Simulation summary

We ran r²SCAN shifted to the HSE06 gap on Rb2PtI6O18 (R-3) and found that its refractive index extrapolated to infinite wavelength is 2.05, its high-frequency dielectric constant is 4.20, its index of refraction n for 589 nm light is 2.12, its zero-frequency electronic birefringence Δn(0) is 0.054, its double refraction for 589 nm light is 0.051 and its Abbe number is 22. When CaFeP4O12 (C2/c) is calculated with r²SCAN+U shifted to the HSE06 gap, the refractive index extrapolated to infinite wavelength is 1.61, the high-frequency dielectric constant is 2.58, the index of refraction n for 589 nm light is 1.62, the zero-frequency electronic birefringence Δn(0) is 0.023, the double refraction for 589 nm light is 0.024 and the Abbe number is 69. When Zn3NaRbO4 (Cm) is calculated with r²SCAN shifted to the HSE06 gap, the refractive index extrapolated to infinite wavelength is 1.85, the high-frequency dielectric constant is 3.41, the index of refraction n for 589 nm light is 1.91, the zero-frequency electronic birefringence Δn(0) is 0.040, the double refraction for 589 nm light is 0.052 and the Abbe number is 15. When CrMnCsF6 (P312) is calculated with r²SCAN+U shifted to the HSE06 gap, the refractive index extrapolated to infinite wavelength is 1.45, the high-frequency dielectric constant is 2.10, the index of refraction n for 589 nm light is 1.46, the zero-frequency electronic birefringence Δn(0) is 0.016, the double refraction for 589 nm light is 0.017 and the Abbe number is 65. When PdPbRb2F6 (Fm-3m) is calculated with r²SCAN shifted to the HSE06 gap, the refractive index extrapolated to infinite wavelength is 1.71, the high-frequency dielectric constant is 2.92, the index of refraction n for 589 nm light is 1.78, the Abbe number is 10, the threshold energy for direct absorption of 1 per micrometer is 3.21 eV and the computed absorption onset relative to the band gap is 0.02 eV. When Pt2MgK2O6 (C2/m) is calculated with r²SCAN shifted to the HSE06 gap, the refractive index extrapolated to infinite wavelength is 2.08, the high-frequency dielectric constant is 4.34, the index of refraction n for 589 nm light is 2.15, the zero-frequency electronic birefringence Δn(0) is 0.248, the double refraction for 589 nm light is 0.287 and the Abbe number is 21. We ran r²SCAN shifted to the HSE06 gap on BaPr2ZnS5 (I4/mcm) and found that its refractive index extrapolated to infinite wavelength is 2.49, its high-frequency dielectric constant is 6.20, its index of refraction n for 589 nm light is 2.64, its zero-frequency electronic birefringence Δn(0) is 0.028, its double refraction for 589 nm light is 0.041 and its threshold energy for direct absorption of 1 per micrometer is 3.12 eV. We ran r²SCAN+rVV10 shifted to the HSE06 gap on ZnCs2TeS (P2_1/m) and found that its refractive index extrapolated to infinite wavelength is 2.06, its high-frequency dielectric constant is 4.26, its index of refraction n for 589 nm light is 2.20, its zero-frequency electronic birefringence Δn(0) is 0.287, its double refraction for 589 nm light is 0.427 and its threshold energy for direct absorption of 1 per micrometer is 2.64 eV. When NiCm6Si2S14 (P3) is calculated with r²SCAN shifted to the HSE06 gap, the refractive index extrapolated to infinite wavelength is 2.54, the high-frequency dielectric constant is 6.45, the index of refraction n for 589 nm light is 2.67, the zero-frequency electronic birefringence Δn(0) is 0.027, the double refraction for 589 nm light is 0.032 and the Abbe number is 14. When WNpCsO6 (Imma) is calculated with r²SCAN shifted to the HSE06 gap, the refractive index extrapolated to infinite wavelength is 2.16, the high-frequency dielectric constant is 4.65, the index of refraction n for 589 nm light is 2.35, the zero-frequency electronic birefringence Δn(0) is 0.032, the double refraction for 589 nm light is 0.119 and the threshold energy for direct absorption of 1 per micrometer is 2.24 eV. We ran r²SCAN shifted to the HSE06 gap on TcNbO4 (I4_1md) and found that its refractive index extrapolated to infinite wavelength is 2.97, its high-frequency dielectric constant is 8.82, its index of refraction n for 589 nm light is 3.84, its zero-frequency electronic birefringence Δn(0) is 0.190, its double refraction for 589 nm light is 0.358 and its threshold energy for direct absorption of 1 per micrometer is 2.06 eV. When LuGeO3Cl (C2/m) is calculated with r²SCAN shifted to the HSE06 gap, the refractive index extrapolated to infinite wavelength is 1.90, the high-frequency dielectric constant is 3.60, the index of refraction n for 589 nm light is 1.92, the zero-frequency electronic birefringence Δn(0) is 0.025, the double refraction for 589 nm light is 0.027 and the Abbe number is 52.